First-principles data

crystal & symmetry & case & functional & remark & result \\
\hline
zinc-blende GaAs & F-43m & Ga on As's site next to Zn on Ga's site, charge 0, spin 1/2, about Cs symmetry, nucleus: Ga with 3 Ga at 2.40 to 2.50 Å, part of the defect and with the most spin & PBEsol on HSE06 geometries & probably depends on the cell's size; the isotropic part lacks core polarization & isotropic ⁶⁹Ga hyperfine coupling a -31.5 MHz; axial ⁶⁹Ga hyperfine coupling b (A∥ = a + 2b) 56.9 MHz \\
gaseous RhCl(OH) & - & name: chloro(hydroxo)rhodium & binary-encounter-Bethe (BEB) theory on G0W0 levels//ωB97X-D3(BJ) & not checked against measurements & total electron-impact ionization cross section at 10 eV 0.00933 Å²; total electron-impact ionization cross section at 12 eV 0.453 Å²; total electron-impact ionization cross section at 15 eV 2.02 Å²; total electron-impact ionization cross section at 20 eV 4.57 Å²; total electron-impact ionization cross section at 30 eV 7.92 Å²; total electron-impact ionization cross section at 50 eV 10.7 Å² \\
hexagonal La₂O₃ & - & Y_La–Y_La pair, global-minimum configuration found for each charge state & DFT-HSE06 & the supercell may bias an open shell's anisotropy; not checked against measurements & slope of the formation energy with tensile biaxial strain in the (001) plane (charge -1, Fermi level at the valence band top) 63 meV/%; slope of the formation energy with tensile strain under uniaxial stress along [100] (charge -1, Fermi level at the valence band top, minimum over orientations) 2 meV/%; slope of the formation energy with tensile strain under uniaxial stress along [100] (charge -1, Fermi level at the valence band top, maximum over orientations) 23 meV/% \\
SiMe3(NHSiMe3) adsorbed on bare TiN(111), ending in Ti & - & coverage 0.68 per nm², intact & r2SCAN+rVV10 & the slab's magnetism is unchecked; the slab's magnetism is probably much exaggerated; at best metastable, as a reacted form is lower in r2SCAN+rVV10 & net Bader charge on the adsorbate -0.55 e; work function change on adsorption -1.28 eV; magnitude of the adsorbate's Hirshfeld spin moment 0.81 μB \\
third transition state in the aqueous cleavage of the Si-F bond of Si(OH)3-F by water & - & 2 further explicit waters, in pure water, associative path; at this point: Si-F breaks and 2 H transfers & ωB97M-V/SMD//B3LYP-D4 & - & Si-F Wiberg bond order (bond to the leaving group) 0.24; intrinsic atomic orbital charge on the central Si 1.92 e; intrinsic atomic orbital charge on the leaving F -0.62 e \\
amorphous In-Ga-Zn-O (In:Ga:Zn = 3:1:1) & - & O atom (bonded to 4 In; 2.66 Å from the defect) at an O vacancy holding two H (charge 0; as two H on metals; the missing O was bonded to 4 In; nearest metals In at 2.1 Å, In at 2.2 Å, In at 2.4 Å, In at 2.6 Å and In at 3.8 Å) & DFT-r2SCAN & such values missed their lab check; a learned potential made the glass; the structure isn't a minimum in HSE06 & quadrupole coupling C_Q of ¹⁷O 3.58 MHz; field-gradient asymmetry η 0.79 \\
a-InGaZnO₄ (low density, 4.75 g/cc) & - & random O atom, without defects & LAK with a full core hole on r2SCAN geometries & such values missed their lab check; a learned potential made the glass & onset of the O K-edge absorption (where the cross-section reaches 0.25 Mb, with 1 eV broadening, calibrated to ZnO's measured peak, mean over 64 sites) 531.78 eV; onset of the O K-edge absorption (where the cross-section reaches 0.25 Mb, with 1 eV broadening, calibrated to ZnO's measured peak, lowest of 64 sites) 530.34 eV; onset of the O K-edge absorption (where the cross-section reaches 0.25 Mb, with 1 eV broadening, calibrated to ZnO's measured peak, highest of 64 sites) 533.27 eV; scatter (1σ) of the onset of the O K-edge absorption (over 64 sites) 0.54 eV; onset of the O K-edge absorption (where the cross-section reaches 0.25 Mb, with 1 eV broadening, calibrated to ZnO's measured peak, mean over the 7 sites where it's bonded to 2 Ga and 1 Zn) 532.44 eV; onset of the O K-edge absorption (where the cross-section reaches 0.25 Mb, with 1 eV broadening, calibrated to ZnO's measured peak, mean over the 9 sites where it's bonded to 2 In and 1 Ga) 531.55 eV \\
zincblende Si₀.₅Ge₀.₅ & - & C_Si–Hᵢ pair, ordered-alloy cell, N↑ − N↓ equivalent to 0 μB with defect charge +1 and 1 μB with defect charge 0 & DD-r2SCAN & the same atoms are lower as another defect; such values missed their lab check & vertical emission energy if radiative (electron capture at charge +1) 0.92 eV; vertical photoionization energy (hole release from charge +1) 0.17 eV \\